Calculated properties

Q: What does PBE0-D3(BJ) give for the gas-phase reaction PH2(NHtBu) → PH2 + NHtBu (remark: not checked against measurements)?
A: The bond dissociation enthalpy at 298 K is 292.4 kJ/mol and the reaction entropy at 298 K and 1 bar is 174 J/(mol K).

Task: estimate the r2SCAN-D4//PBE0-D3(BJ) result for the gas-phase reaction W(CO)5(PMe3) → W(CO)5 + PMe3 (remark: this method missed its lab check).
Answer: bond dissociation enthalpy at 298 K 218.9 kJ/mol

Q: What does PBE0-D3(BJ) give for the gas-phase reaction WF5(OEt) → WF5 + OEt (remark: not checked against measurements)?
A: The bond dissociation enthalpy at 298 K is 367.8 kJ/mol and the reaction entropy at 298 K and 1 bar is 201 J/(mol K).

Q: What does r2SCAN-D4//PBE0-D3(BJ) give for the gas-phase reaction SiMe3(NEtMe) → SiMe3 + NEtMe (remark: not checked against measurements)?
A: The bond dissociation enthalpy at 298 K is 357.3 kJ/mol.

Task: estimate the ωB97M-V//PBE0-D3(BJ) result for the gas-phase reaction ZnCl2(NHMe2) → ZnCl2 + HNMe2 (remark: not checked against measurements).
Answer: bond dissociation enthalpy at 298 K 100.5 kJ/mol, Gibbs energy of reaction at 298 K and 1 bar 60 kJ/mol, Gibbs energy of reaction at 500 K and 1 bar 30 kJ/mol and Gibbs energy of reaction at 700 K and 1 bar 1 kJ/mol

Q: What does PBE0-D3(BJ) give for the gas-phase reaction CuCp(PH3) → CuCp + PH3 (remark: this method missed its lab check)?
A: The bond dissociation enthalpy at 298 K is 179.7 kJ/mol and the reaction entropy at 298 K and 1 bar is 150 J/(mol K).

Task: estimate the ωB97M-V//PBE0-D3(BJ) result for the gas-phase reaction Sc(OiPr)3 → Sc(OiPr)2 + OiPr (remark: not checked against measurements).
Answer: bond dissociation enthalpy at 298 K 476.7 kJ/mol, Gibbs energy of reaction at 298 K and 1 bar 428 kJ/mol, Gibbs energy of reaction at 500 K and 1 bar 392 kJ/mol and Gibbs energy of reaction at 700 K and 1 bar 356 kJ/mol

Q: What does ωB97M(2)//PBE0-D3(BJ) give for the gas-phase reaction Ru(hfac)2(CO)2 → Ru(hfac)2(CO) + CO (hfac: hexafluoroacetylacetonato) (remark: this method missed its lab check)?
A: The bond dissociation enthalpy at 298 K is 180.4 kJ/mol.

Task: estimate the r2SCAN-D4//PBE0-D3(BJ) result for the gas-phase reaction SiCl3(NHiPr) → SiCl3 + NHiPr (remark: not checked against measurements).
Answer: bond dissociation enthalpy at 298 K 405.2 kJ/mol

Task: estimate the r2SCAN-D4//PBE0-D3(BJ) result for the gas-phase reaction ZnMe2(py) → ZnMe2 + pyridine (py: pyridine) (remark: not checked against measurements).
Answer: bond dissociation enthalpy at 298 K 39.7 kJ/mol

Q: What does ωB97M(2)//PBE0-D3(BJ) give for the gas-phase reaction Ge2H6 → GeH3 + GeH3?
A: The bond dissociation enthalpy at 298 K is 293.4 kJ/mol.

Task: estimate the PBE0-D3(BJ) result for the gas-phase reaction Sn(NCO)4 → Sn(NCO)3 + NCO (remark: not checked against measurements).
Answer: bond dissociation enthalpy at 298 K 338.0 kJ/mol and reaction entropy at 298 K and 1 bar 150 J/(mol K)

Task: estimate the r2SCAN-D4//PBE0-D3(BJ) result for the gas-phase reaction ZnMeF → ZnMe + F.
Answer: bond dissociation enthalpy at 298 K 534.4 kJ/mol

Task: estimate the r2SCAN-D4//PBE0-D3(BJ) result for the gas-phase reaction MnCp(CO)2(PF3) → MnCp(CO)(PF3) + CO (remark: this method missed its lab check; a ground state's spin is unsure).
Answer: bond dissociation enthalpy at 298 K 251.0 kJ/mol

Task: estimate the r2SCAN-D4//PBE0-D3(BJ) result for the gas-phase reaction Se(OiPr)2 → Se(OiPr) + OiPr (remark: not checked against measurements).
Answer: bond dissociation enthalpy at 298 K 229.8 kJ/mol

Task: estimate the ωB97M-V//PBE0-D3(BJ) result for the gas-phase reaction Si(hmds)(OMe)3 → Si(OMe)3 + hmds (hmds: bis(trimethylsilyl)amido) (remark: not checked against measurements).
Answer: bond dissociation enthalpy at 298 K 518.4 kJ/mol, Gibbs energy of reaction at 298 K and 1 bar 448 kJ/mol, Gibbs energy of reaction at 500 K and 1 bar 400 kJ/mol and Gibbs energy of reaction at 700 K and 1 bar 352 kJ/mol

Q: What does CCSD(T)//PBE0-D3(BJ) give for the gas-phase reaction Co(acac)(C2H4)2 → Co(C2H4)2 + acac (acac: acetylacetonato) (remark: not checked against measurements; a ground state's spin is unsure; the program warned about an electronic state)?
A: The bond dissociation enthalpy at 298 K is 336.4 kJ/mol.

Q: What does PBE0-D3(BJ) give for the gas-phase reaction Zr(vinyl)Cl3 → ZrCl3 + vinyl (remark: not checked against measurements)?
A: The bond dissociation enthalpy at 298 K is 321.6 kJ/mol and the reaction entropy at 298 K and 1 bar is 165 J/(mol K).

Task: estimate the CCSD(T)//PBE0-D3(BJ) result for the gas-phase reaction MoI4 → MoI3 + I.
Answer: bond dissociation enthalpy at 298 K 218.2 kJ/mol

Task: estimate the CCSD(T)//PBE0-D3(BJ) result for the gas-phase reaction AgEt → Ag + Et.
Answer: bond dissociation enthalpy at 298 K 168.4 kJ/mol

Task: estimate the PBE0-D3(BJ) result for the gas-phase reaction Si(nBu)Cl3 → SiCl3 + nBu.
Answer: bond dissociation enthalpy at 298 K 365.4 kJ/mol and reaction entropy at 298 K and 1 bar 199 J/(mol K)

Q: What does ωB97M(2)//PBE0-D3(BJ) give for the gas-phase reaction Ba(OEt)2 → Ba(OEt) + OEt (remark: not checked against measurements)?
A: The bond dissociation enthalpy at 298 K is 378.5 kJ/mol.

Q: What does ωB97M-V//PBE0-D3(BJ) give for the gas-phase reaction Rh(acac)3 → Rh(acac)2 + acac (acac: acetylacetonato) (remark: not checked against measurements)?
A: The bond dissociation enthalpy at 298 K is 276.9 kJ/mol, the Gibbs energy of reaction at 298 K and 1 bar is 206 kJ/mol, the Gibbs energy of reaction at 500 K and 1 bar is 156 kJ/mol and the Gibbs energy of reaction at 700 K and 1 bar is 107 kJ/mol.

Task: estimate the ωB97M(2)//PBE0-D3(BJ) result for the gas-phase reaction AlMeCl2(thf) → AlMeCl2 + THF (thf: tetrahydrofuran) (remark: this method missed its lab check).
Answer: bond dissociation enthalpy at 298 K 132.7 kJ/mol

Task: estimate the ωB97M-V//PBE0-D3(BJ) result for the gas-phase reaction HfPh(OMe)3 → Hf(OMe)3 + Ph (remark: not checked against measurements).
Answer: bond dissociation enthalpy at 298 K 367.7 kJ/mol, Gibbs energy of reaction at 298 K and 1 bar 309 kJ/mol, Gibbs energy of reaction at 500 K and 1 bar 266 kJ/mol and Gibbs energy of reaction at 700 K and 1 bar 224 kJ/mol

Q: What does r2SCAN-D4//PBE0-D3(BJ) give for the gas-phase reaction NbF4(SH) → NbF4 + SH (remark: not checked against measurements)?
A: The bond dissociation enthalpy at 298 K is 288.2 kJ/mol.

Q: What does ωB97M(2)//PBE0-D3(BJ) give for the gas-phase reaction InMe2(OSiH3) → InMe(OSiH3) + Me (remark: not checked against measurements)?
A: The bond dissociation enthalpy at 298 K is 265.4 kJ/mol.

Q: What does CCSD(T)//PBE0-D3(BJ) give for the gas-phase reaction MoCl5(OtBu) → MoCl5 + OtBu (remark: not checked against measurements)?
A: The bond dissociation enthalpy at 298 K is 213.2 kJ/mol.

Q: What does ωB97M-V//PBE0-D3(BJ) give for the gas-phase reaction ZnMeI → ZnI + Me (remark: this method missed its lab check)?
A: The bond dissociation enthalpy at 298 K is 302.8 kJ/mol, the Gibbs energy of reaction at 298 K and 1 bar is 258 kJ/mol, the Gibbs energy of reaction at 500 K and 1 bar is 227 kJ/mol and the Gibbs energy of reaction at 700 K and 1 bar is 195 kJ/mol.

Q: What does r2SCAN-D4//PBE0-D3(BJ) give for the gas-phase reaction AlMe2(NHEt) → AlMe2 + NHEt (remark: not checked against measurements)?
A: The bond dissociation enthalpy at 298 K is 398.1 kJ/mol.

Task: estimate the PBE0-D3(BJ) result for the gas-phase reaction Ge(NMe2)(OiPr)3 → Ge(OiPr)3 + NMe2 (remark: not checked against measurements).
Answer: bond dissociation enthalpy at 298 K 303.1 kJ/mol and reaction entropy at 298 K and 1 bar 207 J/(mol K)

Q: What does ωB97M-V//PBE0-D3(BJ) give for the gas-phase reaction GaPhCl2 → GaCl2 + Ph (remark: not checked against measurements)?
A: The bond dissociation enthalpy at 298 K is 359.3 kJ/mol, the Gibbs energy of reaction at 298 K and 1 bar is 304 kJ/mol, the Gibbs energy of reaction at 500 K and 1 bar is 264 kJ/mol and the Gibbs energy of reaction at 700 K and 1 bar is 225 kJ/mol.